Task: estimate the r2SCAN meta-GGA result for the (001) surface of PtS2 in Fd-3m (5.0 Å film).
Answer: surface energy per unit area 0.83 J/m²

Task: estimate the r2SCAN+rVV10 result for SnPb2Se3(100) surface in No. 65 (9.1 Å film).
Answer: electron affinity χ 3.70 eV